Within rev-vdW-DF2, the reaction Ta(Cp)* → Ta(cyclo[CCHCHCHCH])* + H* on Al-terminated Al3Ta(110) is found to have a C-H distance in the transition state (breaking bond) of 1.58 Å, a magnitude of the transition state's imaginary frequency (rigid slab) of 1323 cm-1, a net Bader charge on the adsorbate in the transition state of -1.17 e and a zero-point correction to the forward barrier of -0.21 eV.
HfCl4 adsorbed on a full inhibitor layer of butylamine (bound by BuNH2 → C4H11N*; 1.7 per nm²) on a-Si3N4 with 4.3 NH2/nm² and 4.3 NH/nm² (1.16 nm² cell) was studied in transition-state theory on optB88-vdW//r2SCAN+rVV10 (remark: not checked against measurements; one patch of a glass that a learned potential made; the slab has a lower form; with estimated vibrations), where its Arrhenius activation energy of molecular desorption (250 °C) equals 2.37 eV, its log10 of the rate constant of molecular desorption in s⁻¹ (150 °C) equals -9.4, its log10 of the rate constant of molecular desorption in s⁻¹ (250 °C) equals -4.0 and its log10 of the rate constant of molecular desorption in s⁻¹ (350 °C) equals -0.3.